{"formula": "TaNbW", "sg": "#42", "case": "dilute limit of Y doping", "xc": "r2SCAN", "Y solution enthalpy [eV]": 2.23, "solution enthalpy ΔH_sol of Y at the solid solubility limit [eV]": 2.23, "relaxation volume of the Y solute [Å^3]": 9.7}
{"formula": "Hf5N2", "sg": "C2/c", "case": "dilute Y solute", "xc": "r2SCAN", "Y solution enthalpy [eV]": 0.70, "solution enthalpy ΔH_sol of Y at the solid solubility limit [eV]": 0.82, "relaxation volume of the Y solute [Å^3]": 6.0}
{"formula": "Ti2SiC MAX phase", "case": "dilute limit of Y doping", "xc": "r2SCAN", "Y solution enthalpy [eV]": 0.10, "solution enthalpy ΔH_sol of Y at the solid solubility limit [eV]": 1.80, "relaxation volume of the Y solute [Å^3]": 12.4}
{"formula": "HfZr2N3", "sg": "P-3m1", "case": "dilute Y solute", "xc": "r2SCAN", "Y solution enthalpy [eV]": -2.76, "solution enthalpy ΔH_sol of Y at the solid solubility limit [eV]": 0.04, "relaxation volume of the Y solute [Å^3]": 4.9}
{"formula": "MgZr2N", "sg": "#166", "case": "dilute limit of Y doping", "xc": "r2SCAN", "Y solution enthalpy [eV]": -0.09, "solution enthalpy ΔH_sol of Y at the solid solubility limit [eV]": 0.32, "relaxation volume of the Y solute [Å^3]": 4.5}